First-principles data

With r²SCAN+rVV10, we obtain for DB_As (back bonds to two Ga) near the interface between Al2O3 and (001)-oriented GaAs with As termination (0.7 Å into the GaAs from interface 1, the upper As-terminated (001) face of GaAs against Al2O3, total charge 0, reaction: among the atoms of As-H + HF, a step that breaks As-H and F-H and forms As-As and H-H) (remark: one path at one site in one model; not checked against measurements) an energy of the final state relative to the neutral passivated site alone and HF in the gas of -1.83 eV.